DFT results

[DFT (r2SCAN)] amorphous Ga-Zn-O with Ga:Zn = 2:1, O atom (bonded to 3 Ga; 3.87 Å from the defect) at interstitial H (charge +1; as a hydroxyl; nearest metals Ga at 2.4 Å, Zn at 2.5 Å, Zn at 2.5 Å, Ga at 2.7 Å and Ga at 2.8 Å) (remark: not checked against measurements; a learned potential made the glass; without the cell's charged background, about 0.2 eV higher per unit of positive charge; with the core hole its sign may differ): initial-state O 1s binding-energy shift (relative to its element's mean in the defect-free film) = 0.15 eV, initial-state O 1s binding-energy shift (relative to the same atom without the defect) = 0.23 eV
[DFT (r2SCAN)] amorphous InGaZnO4 with a low mass density of 5.53 g cm⁻³, O atom (bonded to 1 In, 1 Ga and 1 Zn; 3.24 Å from the defect) at an O vacancy (charge 0; the missing O was bonded to 2 In and 2 Zn; nearest metals In at 1.6 Å, In at 1.9 Å, Zn at 2.4 Å, Zn at 3.1 Å and Ga at 3.6 Å) (remark: not checked against measurements; a learned potential made the glass; with the core hole its sign may differ): initial-state O 1s binding-energy shift (relative to its element's mean in the defect-free film) = 0.29 eV, initial-state O 1s binding-energy shift (relative to the same atom without the defect) = 0.17 eV
[DFT (r2SCAN)] amorphous In-Zn-O with In:Zn = 1:2, O atom (bonded to 2 In and 2 Zn; 2.73 Å from the defect) at an O vacancy (charge 0; the missing O was bonded to 2 In and 2 Zn; nearest metals Zn at 1.7 Å, In at 1.8 Å, In at 2.1 Å, Zn at 2.9 Å and Zn at 3.5 Å) (remark: not checked against measurements; a learned potential made the glass; it may ionize in a larger cell; with the core hole its sign may differ): initial-state O 1s binding-energy shift (relative to its element's mean in the defect-free film) = -0.04 eV, initial-state O 1s binding-energy shift (relative to the same atom without the defect) = 0.02 eV
[DFT (r2SCAN)] amorphous In2O3 (a-In2O3), O atom (bonded to 4 In; 2.82 Å from the defect) at an O vacancy (charge 0; the missing O was bonded to 4 In; nearest metals In at 1.6 Å, In at 2.1 Å, In at 2.1 Å and In at 2.7 Å) (remark: not checked against measurements; a learned potential made the glass; it may ionize in a larger cell; with the core hole its sign may differ): initial-state O 1s binding-energy shift (relative to its element's mean in the defect-free film) = 0.20 eV, initial-state O 1s binding-energy shift (relative to the same atom without the defect) = 0.00 eV